Compound	Space group	Case	Functional	Conduction-band effective mass [mₑ]	experiment
CdZnTe2	P3m1	-	DFT-PBEsol	0.07	-
In2GaAlO6	P-6m2	-	DFT-r2SCAN	0.26	-
ZnO	P42/mnm	+3% biaxial strain in the (001) plane	vdW-DF-cx	0.16	unstrained ZnO (wurtzite, P63mc): electron mass 0.24 m_e
SnSi3C4	P-43m	uniaxial [111] strain of -0.8%	DFT (LDA)	0.58	-
AlInO3	R3c	at 5 GPa	DFT-PBE	0.29	-
HfGeSi2O8	P2	at the lattice parameters of HfSnSi2O8	DFT-r2SCAN	0.49	-
Pb2SSe	P3m1	-	DFT-PBEsol	0.28	-
titanium orthosilicate (TiSiO4)	F-43m	-	DFT-PBE	3.75	-